Computed values

α-cristobalite SiO2(101) with 4.9 single silanols per nm², reaction Mg-O-H* + AlMe3 → Mg-O-AlMe2* + CH4 (next cycle's ligand exchange; following O-H* + MgCp2 → O-Mg(C5H5)* + CpH and then O-Mg(C5H5)* + H2O → O-Mg(OH)* + CpH; the grafted Mg is bonded to two O and one OH of the surface), 1.63 nm² cell
functional: transition-state theory on r²SCAN+rVV10
remark: this method missed its lab check on barriers; other bonds change too; the reference surface relaxed to a lower form; the starting fragment isn't quite the equation's; the surface rearranged as it relaxed
log10(k/s⁻¹) from the adsorbed state at 100 °C: -1.2
log10(k/s⁻¹) from the adsorbed state at 200 °C: 1.8
log10(k/s⁻¹) from the adsorbed state at 300 °C: 3.7
log10(k/s⁻¹) from the adsorbed state at 400 °C: 5.0